{"compound": "SrFeSn3", "space_group": "I4mm", "method": "r2SCAN with spin–orbit coupling", "orbital magnetic moment of iron with spins along c [μB]": 0.093, "orbital moment of Fe for a-axis magnetisation [μB]": 0.095}
{"compound": "Fe2NiPd6", "space_group": "Fmmm", "method": "r2SCAN with spin–orbit coupling", "orbital moment of Fe for a-axis magnetisation [μB]": 0.054, "orbital magnetic moment of iron with spins along c [μB]": 0.053}
{"compound": "Sr2Mn2OSe2F2", "space_group": "I4/mmm", "method": "r2SCAN with spin–orbit coupling", "orbital magnetic moment of manganese with spins along c [μB]": 0.003, "orbital moment of Mn for a-axis magnetisation [μB]": 0.008}
{"compound": "MnPd7As2Te2", "space_group": "I4/mmm", "method": "r2SCAN with spin–orbit coupling", "orbital magnetic moment of manganese with spins along c [μB]": 0.014, "orbital moment of Mn for a-axis magnetisation [μB]": 0.012}
{"compound": "Fe2Ni", "space_group": "C2/m", "method": "r2SCAN with spin–orbit coupling", "orbital moment per Ni atom for M ∥ [0.46 0 1] [μB]": 0.071, "orbital moment per Ni atom for M ∥ [1 0 −0.84] [μB]": 0.057}
{"compound": "Zr8FeGa2", "space_group": "C2/m", "method": "r2SCAN with spin–orbit coupling", "orbital moment per Fe atom for M ∥ [1 0 0.04] [μB]": 0.015, "orbital moment per Fe atom for M ∥ [0.04 0 1] [μB]": 0.010}
{"compound": "Zr2Fe2Ni5", "space_group": "C2/m", "method": "r2SCAN with spin–orbit coupling", "orbital moment per Zr atom for M ∥ [0.42 0 1] [μB]": -0.006, "orbital moment per Fe atom for M ∥ [0.42 0 1] [μB]": 0.062, "Zr orbital moment for magnetization along the b axis [μB]": -0.010, "Fe orbital moment for magnetization along the b axis [μB]": 0.052}
{"compound": "Ti5Pd6Sn", "space_group": "Immm", "method": "r2SCAN with spin–orbit coupling", "Sn orbital moment for magnetization along the b axis [μB]": -0.001, "orbital magnetic moment of tin with spins along c [μB]": -0.002}
{"compound": "Fe6Zn2Ga", "space_group": "C2/m", "method": "r2SCAN with spin–orbit coupling", "Ga orbital moment for magnetization along the b axis [μB]": -0.002, "orbital moment per Ga atom for M ∥ [1 0 0.43] [μB]": 0.000}
{"compound": "K2Fe2O(C2O4)2Cl2·4H2O", "space_group": "Fdd2", "method": "r2SCAN with spin–orbit coupling", "orbital magnetic moment of iron with spins along c [μB]": 0.018, "orbital magnetic moment of chlorine with spins along c [μB]": 0.002, "orbital moment of Fe for a-axis magnetisation [μB]": 0.018, "orbital moment of Cl for a-axis magnetisation [μB]": 0.002}
{"compound": "NbV2Au2", "space_group": "I4/mmm", "method": "r2SCAN with spin–orbit coupling", "orbital magnetic moment of gold with spins along c [μB]": 0.004}
{"compound": "La12Co6In", "space_group": "Im-3", "method": "r2SCAN with spin–orbit coupling", "orbital magnetic moment of lanthanum with spins along c [μB]": -0.005}
{"compound": "MnIr3", "space_group": "I4/mmm", "method": "r2SCAN with spin–orbit coupling", "Mn orbital moment for magnetization along [110] [μB]": 0.072}
{"compound": "Ba2PdIrO6", "space_group": "I4/m", "method": "r2SCAN with spin–orbit coupling", "orbital magnetic moment of iridium with spins along c [μB]": -0.010, "orbital moment per Ir atom for M ∥ [1 0.17 0] [μB]": -0.024}
{"compound": "Cr2Fe3Al3", "space_group": "Immm", "method": "r2SCAN with spin–orbit coupling", "orbital moment of Cr for a-axis magnetisation [μB]": -0.005, "orbital magnetic moment of chromium with spins along c [μB]": -0.006}
{"compound": "CrMnAs2", "space_group": "Pmma", "method": "r2SCAN with spin–orbit coupling", "orbital moment of Cr for a-axis magnetisation [μB]": -0.013, "orbital moment of Mn for a-axis magnetisation [μB]": 0.014, "Cr orbital moment for magnetization along the b axis [μB]": -0.009, "Mn orbital moment for magnetization along the b axis [μB]": 0.020}
{"compound": "Ni2MnGe", "space_group": "P4/mmm", "method": "r2SCAN with spin–orbit coupling", "orbital moment of Mn for a-axis magnetisation [μB]": 0.015, "orbital magnetic moment of manganese with spins along c [μB]": 0.018}
{"compound": "Sr3Cu2Fe2O5Se2", "space_group": "I4/mmm", "method": "r2SCAN with spin–orbit coupling", "orbital magnetic moment of iron with spins along c [μB]": 0.018, "Fe orbital moment for magnetization along [110] [μB]": 0.018}
{"compound": "Zr2Cr2Ge2C", "space_group": "C2/m", "method": "r2SCAN with spin–orbit coupling", "Cr orbital moment for magnetization along the b axis [μB]": -0.010, "orbital moment per Cr atom for M ∥ [0.12 0 1] [μB]": -0.005}
{"compound": "CrGeS3", "space_group": "R-3", "method": "r2SCAN with spin–orbit coupling", "orbital magnetic moment of chromium with spins along c [μB]": -0.017, "orbital moment of Cr for a-axis magnetisation [μB]": -0.015}
{"compound": "NiPt9Al2", "space_group": "P4/mmm", "method": "r2SCAN with spin–orbit coupling", "orbital moment of Ni for a-axis magnetisation [μB]": 0.056, "orbital magnetic moment of nickel with spins along c [μB]": 0.050}
{"compound": "TiFe2Co5", "space_group": "I4/mmm", "method": "r2SCAN with spin–orbit coupling", "orbital magnetic moment of titanium with spins along c [μB]": -0.020, "orbital magnetic moment of iron with spins along c [μB]": 0.052, "orbital moment of Ti for a-axis magnetisation [μB]": -0.016, "orbital moment of Fe for a-axis magnetisation [μB]": 0.051}
{"compound": "VCr2PtN", "space_group": "P4/mmm", "method": "r2SCAN with spin–orbit coupling", "orbital magnetic moment of chromium with spins along c [μB]": -0.001, "orbital moment of Cr for a-axis magnetisation [μB]": 0.011}
{"compound": "Mn2NiPtN", "space_group": "P4/mmm", "method": "r2SCAN with spin–orbit coupling", "orbital magnetic moment of manganese with spins along c [μB]": 0.013, "orbital moment of Mn for a-axis magnetisation [μB]": 0.017}
{"compound": "MnRuPdAl", "space_group": "F-43m", "method": "r2SCAN with spin–orbit coupling", "Al orbital moment for magnetization along [110] [μB]": -0.001}
{"compound": "FePd9Sb2", "space_group": "P4/mmm", "method": "r2SCAN with spin–orbit coupling", "orbital magnetic moment of iron with spins along c [μB]": 0.052, "orbital moment of Fe for a-axis magnetisation [μB]": 0.069}
{"compound": "FeNi3Zn", "space_group": "C2/m", "method": "r2SCAN with spin–orbit coupling", "orbital magnetic moment of iron with spins along c [μB]": 0.059, "Fe orbital moment for magnetization along the b axis [μB]": 0.054}
{"compound": "PbInMoF6", "space_group": "P-31c", "method": "r2SCAN with spin–orbit coupling", "orbital magnetic moment of molybdenum with spins along c [μB]": -0.084, "Mo orbital moment for magnetization along [1 −1 0] [μB]": -0.075}
{"compound": "Y2Mn5Co12", "space_group": "R-3m", "method": "r2SCAN with spin–orbit coupling", "orbital magnetic moment of yttrium with spins along c [μB]": -0.016, "orbital moment of Y for a-axis magnetisation [μB]": -0.011}
{"compound": "FeZn8", "space_group": "Immm", "method": "r2SCAN with spin–orbit coupling", "orbital moment per Fe atom for M ∥ [0.08 0 1] [μB]": 0.066, "orbital moment per Fe atom for M ∥ [1 0 −0.01] [μB]": 0.073}
{"compound": "HfMnRh2", "space_group": "P4/mmm", "method": "r2SCAN with spin–orbit coupling", "orbital magnetic moment of hafnium with spins along c [μB]": -0.013, "orbital magnetic moment of manganese with spins along c [μB]": 0.009, "orbital magnetic moment of rhodium with spins along c [μB]": 0.026, "orbital moment of Mn for a-axis magnetisation [μB]": 0.013, "orbital moment of Rh for a-axis magnetisation [μB]": 0.031}
{"compound": "KFeP2O7", "space_group": "P21/c", "method": "r2SCAN with spin–orbit coupling", "orbital moment per Fe atom for M ∥ [1 0 0.48] [μB]": 0.013, "Fe orbital moment for magnetization along [1 0 −3] [μB]": 0.013}